Formula & Space group & Case & Functional & Remark & Result \\
\hline
α-quartz silicon dioxide & - & H–N defect pair (H_i–N_O), charge -1, spin 1/2, about C1 symmetry, nucleus: O with 2 Si at 1.60 to 1.68 Å, 2.73 Å from the atom with the most spin & r²SCAN on HSE06 geometries & this charge is never the stable one; in a test radical the isotropic part was over 25% off the all-electron value & a_iso(¹⁷O) -124 MHz; ¹⁷O anisotropic hfi parameter (A∥ − a)/2 -12.3 MHz \\
monoclinic hafnia & P21/c & vacancy–C defect pair (Vac_O–C_O), charge +1, spin 1/2, on the O site with 4 Hf at a mean 2.20 Å and the O site with 3 Hf at a mean 2.08 Å, about C1 symmetry, nucleus: O with 4 Hf at 2.14 to 2.26 Å, 2.59 Å from the atom with the most spin & PBEsol on HSE06 geometries & this charge is never the stable one & a_iso(¹⁷O) -23.3 MHz; ¹⁷O anisotropic hfi parameter (A∥ − a)/2 -10.9 MHz; quadrupolar coupling constant χ of oxygen-17 0.92 MHz; Voronoi spin population of the atom 0.074 electrons \\
rock-salt magnesia & - & H at an interstitial site, charge 0, spin 1/2, about Td symmetry, nucleus: O with 1 H at 1.93 Å and 6 Mg at 2.06 to 2.19 Å, 1.93 Å from the atom with the most spin, mean of 4 alike & HSE06 & this charge is never the stable one & a_iso(¹⁷O) -86.0 MHz; ¹⁷O anisotropic hfi parameter (A∥ − a)/2 -19.0 MHz; quadrupolar coupling constant χ of oxygen-17 -0.36 MHz; nuclear quadrupole coupling asymmetry η 0.00; Voronoi spin population of the atom 0.112 electrons; local s-channel spin population (PAW-sphere projection) 0.010 electrons \\
sinoite (disilicon dinitride oxide) & - & O-on-N antisite defect, charge 0, spin 1/2, about C1 symmetry, nucleus: O with 2 Si at 1.62 to 1.63 Å, 4.4 Å from the atom with the most spin & PBEsol on HSE06 geometries & this charge is never the stable one & a_iso(¹⁷O) -6.08 MHz; ¹⁷O anisotropic hfi parameter (A∥ − a)/2 -0.87 MHz; quadrupolar coupling constant χ of oxygen-17 -5.20 MHz; Voronoi spin population of the atom 0.006 electrons \\